Calculated properties

crystal	symmetry	case	functional	remark	E_form [eV atom⁻¹]
HfZrH4	C2/m	-	DFT (LDA)	doubtful: it includes the strain energy of another functional's geometry	-0.73
Ga3Te2Se	Cm, no. 8	ultrathin sheet, 1L	DFT (LDA)	doubtful: it includes the strain energy of another functional's geometry	-0.32